β-Sr2SiO4 [P21/c, monoclinic], Cd_Si, substitution level 1/4 by PBEsol (remark: doubtful: two programs disagree under PBEsol) => substitution energy 10.62 eV
FeVMg6O8 [P4/mmm, tetragonal], neutral Vac_Mg (site 1 of 3), 32-site supercell by LDA => DOS near E_F (about ±0.4 eV) 0.326 states/eV per atom, spin polarisation near the Fermi level 12.02 %, total spin moment per cell 12.39 Bohr magnetons, largest on-site spin moment 3.484 Bohr magnetons